Relaxed structures from a DFT study of interstitial H near the interface of Hf0.5Zr0.5O2/SiO2 on Si(001)

They can include metastable forms and reference structures, such as a clean host or a free molecule. Learned potentials proposed many of the starting structures, and made any amorphous part.

A periodic cell (H5Hf17O130Si122Zr16, charge +1), relaxed in r2SCAN:
290
Lattice="10.8885 0 0 0 10.8885 0 1.0861 -0.355 38.0228" pbc="T T T"
O 2.863 2.729 0.115
O 8.331 8.109 0.178
Si 4.041 3.855 0.282
Si 9.47 9.269 0.266
Si 1.604 1.731 0.41
Si 2.018 7.053 0.387
Si 4.116 9.388 0.417
Si 7.215 6.968 0.497
Si 7.521 1.8 0.573
Si 9.193 3.579 0.6
Si 0.253 8.151 1.546
Si 2.839 0.053 1.612
Si 8.493 0.02 1.716
Si 5.683 2.784 1.652
Si 3.042 5.462 1.723
Si 5.646 8.195 1.74
Si 0.115 2.765 1.846
Si 8.324 5.385 1.798
Si 4.281 1.38 2.977
Si 9.797 6.796 3.001
Si 1.542 9.535 3.002
Si 7.045 9.573 3.049
Si 1.572 4.157 3.072
Si 4.357 6.805 3.13
Si 9.797 1.297 3.193
Si 6.939 4.105 3.16
Si 5.641 0.029 4.386
Si 2.94 2.741 4.38
Si 8.362 2.708 4.442
Si 0.228 5.492 4.444
Si 2.926 8.191 4.389
Si 8.416 8.169 4.374
Si 5.659 5.469 4.538
Si 0.269 10.841 4.497
Si 1.619 1.375 5.795
Si 6.993 1.365 5.787
Si 4.264 4.084 5.807
Si 9.745 4.094 5.781
Si 1.581 6.848 5.788
Si 7.071 6.839 5.812
Si 4.297 9.545 5.769
Si 9.747 9.501 5.801
Si 8.374 0 7.122
Si 0.227 2.732 7.141
Si 5.649 2.733 7.146
Si 2.923 5.474 7.143
Si 5.675 8.194 7.146
Si 2.964 0.021 7.168
Si 8.406 5.453 7.172
Si 0.218 8.163 7.171
Si 4.327 1.383 8.535
Si 9.729 1.364 8.486
Si 1.575 4.118 8.504
Si 7.012 4.086 8.508
Si 4.307 6.812 8.502
Si 9.757 6.811 8.549
Si 1.582 9.532 8.51
Si 7.039 9.551 8.516
Si 11.069 -0.016 9.843
Si 5.706 0.03 9.883
Si 8.361 2.711 9.865
Si 2.967 2.787 9.852
Si 5.661 5.449 9.874
Si 11.111 5.447 9.899
Si 2.962 8.182 9.869
Si 8.381 8.182 9.892
Si 1.573 1.384 11.094
Si 9.698 4.086 11.214
Si 1.598 6.824 11.236
Si 7.002 6.819 11.238
Si 4.363 9.541 11.211
Si 7.04 1.365 11.304
Si 4.331 4.109 11.29
Si 9.719 9.543 11.284
Si 2.977 0.088 12.423
Si 11.074 2.661 12.46
Si 2.978 5.517 12.625
Si 8.352 5.464 12.593
Si 5.692 8.188 12.644
Si 11.123 8.179 12.598
Si 8.344 -0.03 12.717
Si 5.692 2.734 12.679
Si 1.546 4.044 13.741
Si 1.679 9.611 13.775
Si 4.293 1.314 13.951
Si 9.795 1.333 13.962
Si 9.745 6.819 13.95
Si 7.029 4.127 14.056
Si 4.268 6.925 14.064
Si 7.011 9.489 14.17
Si 2.64 2.513 15.093
Si 10.955 5.193 15.096
Si 0.571 0.19 15.194
Si 8.747 2.986 15.225
Si 3.295 8.776 15.244
Si 5.866 5.779 15.33
Si 5.107 10.405 15.264
Si 8.248 7.855 15.47
O 1.583 1.391 15.655
O 9.866 4.098 15.728
O 7.074 6.773 15.812
H 0.857 5.827 16.177
O 3.085 3.314 16.444
O 8.2 2.23 16.575
O 11.214 10.254 16.606
H 5.381 -0.052 16.667
O 5.108 5.422 16.737
O 2.509 8.653 16.722
O 8.931 8.13 16.96
Si 1.305 9.366 17.559
Si 2.614 3.385 17.983
O 6.525 3.635 17.966
O 10.032 5.938 18.005
Si 7.887 2.77 18.06
O 1.094 3.996 18.108
Si 5.317 4.694 18.148
Si 9.796 7.532 18.194
O 11.248 8.251 18.275
O 2.681 1.912 18.632
O 9.265 3.491 18.586
O 3.845 4.216 18.673
Si 10.533 4.533 18.657
O 1.981 10.254 18.741
O 7.447 1.566 19.027
O 5.901 5.655 19.326
Si 2.081 0.755 19.563
O 9.019 7.78 19.64
O 0.583 1.258 19.965
O 6.644 10.108 19.983
O 10.79 4.844 20.229
Si 7.529 0.568 20.27
O 9.122 0.234 20.427
Si 6.402 5.253 20.809
O 2.944 0.567 20.919
O 7.856 4.606 21.05
Si 10.352 1.036 21.074
Si 9.229 8.032 21.227
H 1.194 7.497 21.268
Hf 6.034 8.85 21.334
O 5.355 4.176 21.474
O 6.412 6.722 21.534
O 10.533 8.857 21.556
O 7.106 1.194 21.692
O 3.311 5.725 21.654
Zr 9.74 4.49 21.805
O 4.156 8.243 21.813
O 10.02 2.431 21.904
O 9.346 6.629 22.098
O 1.604 7.589 22.136
O 7.923 8.668 22.052
O 2.913 3.121 22.192
Si 3.955 4.338 22.223
O 10.888 0.261 22.399
Si 3.151 7.139 22.377
O 5.368 10.303 22.61
Hf 3.182 1.04 22.812
O 11.332 4.809 23.15
Zr 11.519 9.327 23.258
O 2.534 9.924 23.292
Zr 7.615 6.661 23.374
Hf 6.593 0.86 23.58
O 4.922 1.967 23.619
O 1.578 1.803 23.709
O 6.486 5.034 23.844
O 3.862 4.614 23.87
Hf 10.418 1.572 23.997
O 8.414 1.98 24.035
O 8.881 4.875 23.954
O 3.347 7.214 24.022
O 5.876 7.634 24.078
Hf 1.868 3.819 24.186
Zr 4.445 9.219 24.185
O 11.507 7.821 24.669
Zr 10.443 6.002 24.785
O 8.761 7.473 24.837
O 10.65 10.625 24.797
O 6.255 10.153 24.925
Hf 5.063 5.93 25.029
O 3.712 0.312 25.067
Zr 7.521 3.626 25.064
O 11.009 3.095 25.282
O 1.423 5.471 25.483
O 6.595 1.679 25.588
Zr 4.557 2.206 25.793
O 2.711 3.001 25.917
O 5.593 4.031 25.954
Hf 2.154 7.301 26.08
O 3.707 8.75 26.072
O 6.735 6.262 26.344
O 3.776 6.05 26.544
O 8.634 9.751 26.578
O 9.819 5.995 26.664
Hf 8.319 7.583 26.85
Zr 6.825 10.631 26.826
O 1.468 0.779 26.902
O 1.262 9.108 26.915
Hf 10.526 10.439 26.881
O 8.015 3.745 26.959
Zr 3.02 10.458 26.971
O 9.941 1.475 27.086
Hf 0.938 2.721 27.206
O 4.724 0.843 27.38
O 6.532 8.774 27.615
Zr 6.518 4.915 27.95
O 1.899 6.858 28.097
O 9.962 7.923 28.113
O 7.305 1.128 28.243
O 10.409 3.919 28.254
O 2.269 3.738 28.37
Hf 8.897 2.501 28.468
O 4.923 3.624 28.46
Zr 3.37 5.453 28.56
O 8.035 6.176 28.6
Hf 9.967 5.851 28.843
O 5.226 6.381 28.904
O 2.773 9.699 28.942
O 10.612 10.333 28.937
Zr 11.717 8.501 29.069
Zr 5.626 1.868 29.282
O 0.912 1.859 29.407
O 7.314 3.468 29.466
Hf 5.786 8.314 29.465
O 5.426 10.454 29.702
O 3.739 1.485 29.939
O 11.091 6.914 30.196
O 9.267 1.874 30.35
Hf 2.354 2.94 30.278
O 2.912 5.073 30.435
O 7.391 8.182 30.455
Hf 3.624 10.346 30.591
Zr 10.896 0.486 30.687
O 9.557 4.678 30.791
O 4.418 8.456 30.954
O 0.903 9.354 30.978
O 5.842 2.516 31.314
Zr 7.926 3.252 31.504
O 1.979 0.861 31.667
O 1.045 3.672 31.712
Si 10.579 4.503 32.025
Si 7.72 8.4 32.024
O 3.496 3.349 32.142
O 7.077 4.96 32.145
O 2.405 7.204 32.333
O 9.183 7.841 32.279
Hf 11.174 7.858 32.251
O 9.885 0.118 32.39
O 7.478 9.954 32.373
Si 4.836 2.592 32.602
Zr 2.523 5.167 32.571
O 7.788 1.699 32.71
O 11.23 5.806 32.707
O 3.218 9.832 32.752
O 6.507 7.603 32.851
Si 8.4 0.243 33.023
O 4.287 1.098 32.958
O 4.737 5.948 33.038
Hf 4.065 7.949 33.047
Si 2.767 0.472 33.067
O 9.751 3.594 33.125
Si 6.386 5.95 33.189
O 5.444 3.321 33.924
O 11.2 8.726 34.017
O 1.939 0.774 34.381
O 2.44 5.216 34.519
O 8.237 0.059 34.636
O 7.199 5.834 34.591
Si 9.984 3.435 34.798
O 3.414 7.63 34.891
O 11.512 2.877 35.117
O 8.786 2.504 35.309
O 9.647 4.913 35.343
O 9.264 7.469 35.314
O 3.486 2.549 35.384
Si 1.96 1.953 35.515
Si 5.113 2.808 35.462
Si 2.445 6.475 35.547
Si 10.753 8.151 35.457
O 6.195 1.578 35.601
Si 8.498 6.06 35.561
Si 7.806 1.246 35.651
O 11.823 6.991 35.812
O 5.442 3.822 36.692
O 10.812 9.239 36.685
O 1.873 1.271 36.978
O 2.88 5.905 36.997
O 8.166 0.798 37.145
O 7.884 5.991 37.058
H 5.849 9.603 37.226
H 10.753 3.637 37.284
O 4.119 7.898 37.956

A periodic cell (H5Hf17O130Si122Zr16, charge +1), relaxed in r2SCAN:
290
Lattice="10.8885 0 0 0 10.8885 0 1.0861 -0.355 38.0228" pbc="T T T"
O 2.848 2.736 0.114
O 8.316 8.116 0.178
Si 4.027 3.861 0.283
Si 9.455 9.275 0.268
Si 1.591 1.737 0.411
Si 2.002 7.059 0.39
Si 4.1 9.394 0.415
Si 7.201 6.976 0.499
Si 7.506 1.806 0.577
Si 9.177 3.585 0.601
Si 0.237 8.157 1.547
Si 2.824 0.059 1.611
Si 8.479 0.026 1.718
Si 5.668 2.79 1.653
Si 3.028 5.468 1.724
Si 5.63 8.202 1.74
Si 0.1 2.772 1.846
Si 8.309 5.392 1.798
Si 4.266 1.387 2.977
Si 9.781 6.803 3.002
Si 1.527 9.542 3.001
Si 7.028 9.579 3.049
Si 1.556 4.164 3.071
Si 4.342 6.812 3.13
Si 9.782 1.304 3.193
Si 6.923 4.112 3.159
Si 5.625 0.036 4.385
Si 2.924 2.747 4.379
Si 8.346 2.715 4.441
Si 0.211 5.498 4.443
Si 2.909 8.198 4.388
Si 8.399 8.175 4.372
Si 0.254 -0.041 4.497
Si 5.644 5.476 4.537
Si 1.602 1.383 5.793
Si 6.976 1.373 5.785
Si 4.247 4.091 5.804
Si 9.728 4.101 5.779
Si 7.054 6.847 5.81
Si 1.565 6.856 5.786
Si 9.73 9.508 5.799
Si 4.28 9.553 5.767
Si 8.357 0.007 7.118
Si 0.209 2.739 7.137
Si 5.631 2.74 7.143
Si 2.906 5.482 7.139
Si 5.657 8.202 7.143
Si 2.947 0.028 7.166
Si 8.389 5.461 7.169
Si 11.089 8.17 7.168
Si 4.308 1.391 8.532
Si 9.711 1.372 8.482
Si 1.557 4.126 8.499
Si 6.994 4.094 8.504
Si 4.288 6.821 8.498
Si 9.739 6.82 8.545
Si 1.564 9.541 8.507
Si 7.022 9.559 8.511
Si 11.051 -0.008 9.84
Si 2.947 2.795 9.848
Si 5.688 0.037 9.878
Si 8.342 2.718 9.859
Si 5.642 5.457 9.869
Si 11.094 5.455 9.894
Si 2.944 8.192 9.865
Si 8.363 8.192 9.887
Si 1.552 1.393 11.092
Si 9.68 4.093 11.205
Si 1.578 6.833 11.229
Si 6.982 6.83 11.229
Si 4.344 9.551 11.207
Si 7.022 1.371 11.298
Si 4.31 4.118 11.283
Si 9.701 9.552 11.281
Si 2.958 0.098 12.42
Si 11.051 2.669 12.457
Si 2.957 5.527 12.618
Si 8.336 5.474 12.578
Si 5.672 8.197 12.638
Si 11.104 8.188 12.593
Si 8.325 -0.022 12.714
Si 5.671 2.741 12.669
Si 1.523 4.056 13.733
Si 1.659 9.62 13.771
Si 4.275 1.326 13.948
Si 9.725 6.826 13.941
Si 9.772 1.342 13.963
Si 7.011 4.138 14.034
Si 4.247 6.935 14.056
Si 6.991 9.496 14.164
Si 2.619 2.528 15.083
Si 10.931 5.201 15.093
Si 0.552 0.2 15.191
Si 8.718 3 15.216
Si 3.277 8.787 15.239
Si 5.847 5.781 15.31
Si 5.089 10.414 15.258
Si 8.226 7.857 15.459
O 1.564 1.405 15.642
O 9.839 4.107 15.723
O 7.05 6.777 15.802
H 0.828 5.833 16.178
O 3.048 3.335 16.435
O 8.144 2.258 16.562
O 11.204 10.273 16.606
H 5.364 -0.045 16.662
O 5.092 5.399 16.711
O 2.495 8.665 16.718
O 8.914 8.125 16.945
Si 1.291 9.377 17.559
Si 2.582 3.394 17.976
O 6.488 3.637 18.017
O 10.015 5.944 18.024
Si 7.855 2.774 18.06
O 1.064 4.001 18.12
Si 5.278 4.701 18.137
Si 9.78 7.543 18.187
O 11.225 8.266 18.255
O 2.667 1.919 18.615
O 9.236 3.495 18.576
O 3.807 4.231 18.665
Si 10.504 4.534 18.666
O 1.974 10.263 18.739
O 7.452 1.548 19.013
O 5.83 5.695 19.305
Si 2.068 0.768 19.554
O 8.981 7.804 19.615
O 11.453 1.272 19.941
O 6.633 10.124 20.013
Si 7.519 0.585 20.286
O 10.728 4.805 20.253
O 9.11 0.264 20.486
Si 6.323 5.273 20.782
O 2.93 0.605 20.917
O 7.773 4.576 20.963
Si 10.379 1.034 21.091
Si 9.188 8.033 21.203
Hf 5.985 8.845 21.331
O 5.3 4.191 21.466
O 6.364 6.714 21.537
O 10.413 8.929 21.587
O 7.075 1.248 21.687
O 3.266 5.762 21.73
Zr 9.581 4.457 21.757
O 10.042 2.435 21.933
O 4.125 8.264 21.906
O 9.283 6.607 22.04
O 7.865 8.638 22.052
O 2.874 3.157 22.248
Si 3.922 4.374 22.249
O 1.522 7.567 22.271
O 10.998 0.28 22.392
Si 3.045 7.197 22.435
H 0.957 5.719 22.489
O 5.375 10.313 22.617
Hf 3.174 1.026 22.821
O 11.429 4.993 23.007
Zr 0.668 9.219 23.186
O 2.561 9.949 23.318
Zr 7.611 6.705 23.373
Hf 6.594 0.868 23.573
O 4.916 1.965 23.628
O 1.605 1.805 23.783
O 3.889 4.614 23.905
O 8.955 4.843 23.906
O 6.536 5.055 23.865
Hf 10.444 1.541 23.993
O 8.43 1.97 24.037
O 3.381 7.22 24.102
O 5.899 7.65 24.096
Hf 1.922 3.797 24.241
Zr 4.445 9.222 24.192
O 11.465 7.815 24.755
O 10.637 10.615 24.792
Zr 10.417 6.004 24.877
O 8.752 7.445 24.873
O 6.268 10.166 24.931
Hf 5.076 5.948 25.044
O 3.726 0.33 25.102
Zr 7.546 3.617 25.07
O 11.002 3.19 25.217
O 1.431 5.477 25.476
O 6.607 1.693 25.589
Zr 4.585 2.206 25.803
O 2.727 3.031 25.932
O 5.617 4.037 25.956
Hf 2.174 7.324 26.073
O 3.724 8.774 26.108
O 6.723 6.283 26.38
O 3.788 6.043 26.559
O 8.641 9.751 26.601
O 9.795 5.975 26.717
Zr 6.831 10.63 26.828
O 1.471 0.816 26.89
Hf 8.302 7.598 26.894
O 1.271 9.135 26.932
Hf 10.54 10.462 26.852
O 8.025 3.755 26.963
Zr 3.021 10.478 26.986
O 9.95 1.512 27.051
Hf 0.927 2.75 27.21
O 4.742 0.856 27.396
O 6.537 8.779 27.633
Zr 6.51 4.919 27.956
O 1.912 6.882 28.1
O 9.953 7.911 28.142
O 7.313 1.131 28.242
O 10.404 3.928 28.272
O 2.26 3.75 28.371
Hf 8.896 2.499 28.469
O 4.922 3.624 28.458
Zr 3.363 5.47 28.566
O 8.017 6.185 28.63
Hf 9.947 5.852 28.892
O 5.219 6.385 28.924
O 10.606 10.348 28.925
O 2.765 9.723 28.963
Zr 11.71 8.514 29.069
Zr 5.627 1.871 29.283
O 0.905 1.87 29.397
O 7.315 3.468 29.466
Hf 5.779 8.317 29.479
O 5.429 10.463 29.712
O 3.736 1.497 29.94
O 11.102 6.915 30.209
Hf 2.347 2.947 30.28
O 9.264 1.883 30.354
O 2.905 5.071 30.441
O 7.385 8.189 30.465
Hf 3.629 10.363 30.603
Zr 10.889 0.49 30.68
O 9.549 4.69 30.807
O 4.415 8.468 30.966
O 11.766 9.361 30.98
O 5.836 2.523 31.317
Zr 7.917 3.255 31.509
O 1.971 0.867 31.663
O 1.035 3.674 31.716
Si 10.574 4.506 32.04
Si 7.715 8.402 32.035
O 3.486 3.35 32.149
O 7.067 4.963 32.147
O 2.398 7.209 32.337
O 9.177 7.836 32.284
Hf 11.168 7.862 32.256
O 9.879 0.125 32.387
O 7.475 9.955 32.385
Si 4.827 2.593 32.603
Zr 2.517 5.171 32.575
O 7.78 1.7 32.711
O 11.226 5.809 32.719
O 3.199 9.835 32.758
O 4.277 1.096 32.949
O 6.499 7.606 32.858
Si 8.398 0.248 33.026
O 4.727 5.953 33.042
Si 2.753 0.477 33.067
O 9.741 3.598 33.133
Hf 4.055 7.955 33.055
Si 6.376 5.953 33.193
O 5.435 3.32 33.925
O 11.189 8.734 34.021
O 1.924 0.784 34.379
O 2.433 5.219 34.523
O 8.237 0.067 34.64
O 7.189 5.834 34.594
Si 9.973 3.441 34.807
O 3.403 7.633 34.898
O 11.502 2.885 35.123
O 8.774 2.513 35.316
O 9.637 4.92 35.349
O 9.251 7.475 35.315
O 3.477 2.55 35.384
Si 1.949 1.959 35.517
Si 5.104 2.809 35.464
Si 10.741 8.156 35.46
O 6.186 1.579 35.602
Si 8.487 6.066 35.565
Si 2.433 6.478 35.551
Si 7.797 1.251 35.656
O 11.811 6.995 35.811
O 5.431 3.825 36.693
O 10.8 9.244 36.687
O 1.862 1.275 36.978
O 2.864 5.908 37.002
O 8.154 0.8 37.149
O 7.869 5.998 37.06
H 5.832 9.608 37.223
H 10.736 3.642 37.285
O 4.103 7.903 37.956

A periodic cell (H5Hf17O130Si122Zr16, net moment 1 μB), relaxed in r2SCAN:
290
Lattice="10.8885 0 0 0 10.8885 0 1.0861 -0.355 38.0228" pbc="T T T"
O 2.866 2.73 0.138
O 8.33 8.113 0.199
Si 4.044 3.857 0.279
Si 9.473 9.269 0.261
Si 1.604 1.732 0.409
Si 2.02 7.051 0.376
Si 4.12 9.39 0.419
Si 7.216 6.967 0.495
Si 7.522 1.801 0.568
Si 9.196 3.579 0.601
Si 0.256 8.149 1.541
Si 2.841 0.054 1.613
Si 8.497 0.021 1.713
Si 5.686 2.785 1.651
Si 3.043 5.463 1.72
Si 5.648 8.194 1.742
Si 0.116 2.764 1.849
Si 8.325 5.384 1.799
Si 4.285 1.381 2.976
Si 9.8 6.796 2.999
Si 1.544 9.532 3
Si 7.049 9.573 3.047
Si 1.575 4.157 3.07
Si 4.357 6.804 3.13
Si 9.798 1.296 3.194
Si 6.941 4.104 3.16
Si 5.643 0.028 4.386
Si 2.943 2.74 4.38
Si 8.363 2.706 4.444
Si 0.229 5.49 4.443
Si 2.927 8.19 4.389
Si 8.419 8.168 4.372
Si 5.66 5.468 4.538
Si 0.271 10.838 4.496
Si 1.621 1.373 5.794
Si 6.995 1.363 5.788
Si 4.265 4.082 5.808
Si 9.748 4.092 5.781
Si 1.583 6.846 5.788
Si 7.073 6.838 5.811
Si 4.299 9.544 5.769
Si 9.749 9.499 5.801
Si 8.375 -0.003 7.123
Si 0.228 2.729 7.14
Si 5.65 2.73 7.147
Si 2.924 5.472 7.144
Si 5.676 8.192 7.146
Si 2.965 0.019 7.168
Si 8.407 5.451 7.171
Si 0.219 8.16 7.171
Si 4.328 1.38 8.536
Si 9.73 1.361 8.487
Si 1.576 4.115 8.504
Si 7.014 4.083 8.509
Si 4.309 6.809 8.503
Si 9.758 6.808 8.549
Si 1.584 9.529 8.51
Si 7.041 9.547 8.517
Si 11.07 -0.02 9.844
Si 5.707 0.026 9.884
Si 8.362 2.707 9.866
Si 2.968 2.784 9.853
Si 5.662 5.446 9.875
Si 11.111 5.442 9.9
Si 2.964 8.18 9.87
Si 8.382 8.178 9.893
Si 1.574 1.381 11.094
Si 9.698 4.082 11.216
Si 1.599 6.82 11.236
Si 7.003 6.815 11.24
Si 4.365 9.537 11.214
Si 7.041 1.36 11.305
Si 4.332 4.105 11.291
Si 9.72 9.538 11.285
Si 2.978 0.085 12.424
Si 11.074 2.655 12.46
Si 2.979 5.514 12.626
Si 8.352 5.459 12.597
Si 5.693 8.183 12.648
Si 11.124 8.174 12.598
Si 8.344 -0.036 12.718
Si 5.692 2.73 12.681
Si 1.546 4.039 13.739
Si 1.68 9.606 13.773
Si 4.292 1.311 13.954
Si 9.795 1.326 13.961
Si 9.746 6.814 13.953
Si 7.027 4.122 14.059
Si 4.269 6.92 14.068
Si 7.014 9.483 14.174
Si 2.638 2.512 15.097
Si 10.956 5.186 15.098
Si 0.569 0.18 15.196
Si 8.743 2.975 15.226
Si 3.294 8.772 15.246
Si 5.862 5.771 15.339
Si 5.108 10.4 15.265
Si 8.253 7.848 15.478
O 1.58 1.386 15.641
O 9.864 4.089 15.711
O 7.074 6.767 15.802
H 0.861 5.818 16.176
O 3.072 3.316 16.442
O 8.195 2.213 16.565
O 11.216 10.244 16.601
H 5.384 -0.055 16.666
O 5.106 5.42 16.742
O 2.507 8.649 16.717
O 8.936 8.119 16.96
Si 1.306 9.361 17.568
O 6.514 3.616 17.934
Si 2.604 3.377 17.989
O 10.033 5.925 17.991
Si 7.877 2.752 18.058
O 1.084 3.989 18.104
Si 5.317 4.681 18.155
Si 9.797 7.518 18.204
O 11.251 8.239 18.264
O 2.676 1.898 18.615
O 9.257 3.481 18.561
O 3.84 4.208 18.666
Si 10.523 4.523 18.668
O 1.985 10.252 18.736
O 7.431 1.544 19.009
O 5.912 5.631 19.324
Si 2.091 0.75 19.577
O 9.022 7.765 19.637
O 0.592 1.248 19.967
O 6.65 10.079 19.96
O 10.772 4.835 20.23
Si 7.533 0.536 20.255
O 9.135 0.228 20.377
Si 6.407 5.237 20.819
O 2.965 0.566 20.915
O 7.857 4.576 21.031
Si 10.346 1.027 21.067
Si 9.225 8.022 21.233
H 1.18 7.507 21.27
Hf 6.017 8.837 21.332
O 5.354 4.165 21.473
O 6.424 6.704 21.535
O 10.537 8.842 21.541
O 7.127 1.162 21.675
O 3.303 5.702 21.663
O 4.134 8.204 21.664
Zr 9.729 4.481 21.83
O 10.016 2.426 21.881
O 7.924 8.661 22.046
O 9.336 6.617 22.095
O 1.597 7.572 22.137
O 2.916 3.113 22.194
Si 3.96 4.327 22.238
Si 3.158 7.142 22.344
O 10.858 0.248 22.395
O 5.373 10.268 22.596
Hf 3.202 1.039 22.828
O 11.322 4.809 23.144
Zr 11.525 9.323 23.254
O 2.538 9.911 23.266
Zr 7.605 6.664 23.39
Hf 6.605 0.841 23.571
O 4.961 1.961 23.57
O 1.571 1.796 23.702
O 3.867 4.601 23.883
O 6.473 5.031 23.853
Hf 10.415 1.57 23.997
O 8.414 1.976 24.019
O 8.868 4.873 23.956
O 3.364 7.236 23.986
O 5.873 7.636 24.06
Hf 1.867 3.818 24.183
Zr 4.438 9.239 24.228
O 11.5 7.833 24.666
Zr 10.439 6.004 24.785
O 8.763 7.482 24.835
O 10.66 10.629 24.798
O 6.263 10.148 24.923
O 3.725 0.309 25.007
Hf 5.057 5.934 25.043
Zr 7.483 3.607 25.07
O 10.991 3.111 25.266
O 1.42 5.494 25.465
O 6.593 1.679 25.571
Zr 4.498 2.165 25.772
O 2.659 3.05 25.928
O 5.586 4.057 26.008
Hf 2.141 7.327 26.092
O 3.708 8.748 26.091
O 6.722 6.3 26.345
O 3.756 6.067 26.548
O 8.639 9.759 26.58
O 9.826 6.017 26.667
Zr 6.809 -0.225 26.828
Hf 8.316 7.611 26.849
O 1.441 0.804 26.926
O 1.244 9.122 26.923
Hf 10.526 10.456 26.881
O 8.016 3.757 26.956
Zr 3.049 10.525 26.965
O 9.93 1.499 27.076
Hf 0.931 2.745 27.184
O 4.832 0.778 27.407
O 6.543 8.795 27.633
Zr 6.504 4.921 27.938
O 1.869 6.857 28.099
O 9.954 7.936 28.129
O 7.338 1.135 28.259
O 10.408 3.943 28.258
O 2.257 3.752 28.38
Hf 8.902 2.522 28.462
O 4.899 3.674 28.528
Zr 3.371 5.462 28.558
O 8.032 6.183 28.594
Hf 9.964 5.874 28.833
O 5.218 6.405 28.901
O 2.765 9.697 28.947
O 10.602 10.35 28.947
Zr 0.83 8.521 29.061
Zr 5.627 1.867 29.245
O 0.9 1.877 29.434
O 7.308 3.475 29.46
Hf 5.79 8.326 29.464
O 5.435 10.454 29.751
O 3.73 1.482 29.913
O 11.08 6.935 30.212
Hf 2.361 2.947 30.267
O 9.258 1.888 30.361
O 2.894 5.1 30.443
O 7.391 8.18 30.467
Hf 3.617 10.348 30.582
Zr 10.892 0.499 30.684
O 9.552 4.68 30.804
O 4.41 8.448 30.962
O 0.903 9.368 30.986
O 5.846 2.507 31.312
Zr 7.918 3.25 31.484
O 1.99 0.866 31.676
O 1.051 3.675 31.721
Si 10.581 4.502 32.027
Si 7.718 8.41 32.03
O 3.507 3.361 32.135
O 7.083 4.963 32.153
Hf 11.17 7.861 32.23
O 2.398 7.212 32.344
O 9.179 7.854 32.304
O 9.886 0.132 32.403
O 7.475 9.965 32.382
Si 4.843 2.598 32.593
Zr 2.518 5.173 32.553
O 7.789 1.715 32.733
O 11.228 5.808 32.711
O 3.231 9.839 32.768
O 6.508 7.613 32.865
Si 8.401 0.256 33.022
O 4.289 1.117 32.988
O 4.74 5.953 33.042
Hf 4.067 7.955 33.03
Si 2.776 0.478 33.069
O 9.765 3.594 33.14
Si 6.387 5.957 33.187
O 5.444 3.33 33.925
O 11.21 8.722 34.019
O 1.946 0.779 34.388
O 2.441 5.215 34.517
O 8.24 0.064 34.642
O 7.201 5.839 34.597
Si 9.99 3.439 34.799
O 3.422 7.634 34.897
O 11.516 2.881 35.141
O 8.798 2.51 35.334
O 9.271 7.469 35.333
O 3.49 2.555 35.408
O 9.651 4.913 35.361
Si 10.765 8.148 35.45
Si 1.965 1.957 35.515
Si 5.116 2.815 35.454
Si 2.454 6.477 35.533
Si 7.81 1.253 35.648
O 6.2 1.589 35.612
Si 8.501 6.061 35.558
O 11.835 6.995 35.832
O 5.442 3.825 36.697
O 10.813 9.237 36.687
O 1.877 1.272 36.984
O 2.89 5.904 36.992
O 8.161 0.797 37.148
O 7.885 5.993 37.062
H 5.856 9.607 37.232
H 10.768 3.647 37.294
O 4.122 7.901 37.966
